First-principles data

Q: What does r2SCAN+rVV10 give for a vacuum-separated ZrO2 (110) slab containing 6 cation planes and constructed from the tetragonal structure (space group P42/nmc) (Miller indices referred to a 3.6 × 3.6 × 5.2 Å cell, 1×2 surface cell, clean surfaces, symmetry-constrained) (remark: not checked against measurements; keeps its phase only while its symmetry is held)?
A: The average bond length of 2-fold coordinated surface O is 1.99 Å, the average Bader charge of 2-fold coordinated surface O is -1.23 e, the average bond length of 4-fold coordinated surface O is 2.27 Å and the average Bader charge of 4-fold coordinated surface O is -1.38 e.

Task: estimate the r2SCAN+rVV10 result for a free-standing (011) film of 16 cation layers cut from monoclinic (P21/c) HfO2 (bare) (remark: not checked against measurements).
Answer: average bond length of 2-fold coordinated surface O 1.97 Å, average Bader charge of 2-fold coordinated surface O -1.22 e, average bond length of 3-fold coordinated surface O 2.12 Å and average Bader charge of 3-fold coordinated surface O -1.32 e

Task: estimate the r2SCAN+rVV10 result for a free-standing (101) film of 6 cation layers cut from polar orthorhombic (Pca21) Hf0.5Zr0.5O2 (polar axis c, Hf and Zr in alternate planes, 1×2 cell, with 1 × (O²⁻ added on the positive face and O²⁻ taken off on the negative face) per 74 Å² cell) (remark: not checked against measurements).
Answer: mean bond distance from O to its 2 nearest-neighbor cations at the surface the polarization points toward 1.99 Å, average Bader charge on O atoms bonded to 2 cations at the positively polarized surface -1.25 e, mean bond distance from O to its 3 nearest-neighbor cations at the surface the polarization points toward 2.12 Å and average Bader charge on O atoms bonded to 3 cations at the positively polarized surface -1.32 e